r²SCAN predicts that AgAuTeS3 in P21/c has a mass per unit volume of 5.68 g/cm^3, an energy above the lowest-energy combination of other phases of 60 meV atom⁻¹ and a cohesive energy per atom of 2.92 eV/atom.
r²SCAN gives Lu4Zr3O12 in P-1 a mass per unit volume of 8.04 g/cm^3, an energy above the lowest-energy combination of other phases of -16 meV atom⁻¹ and a cohesive energy per atom of 7.42 eV/atom.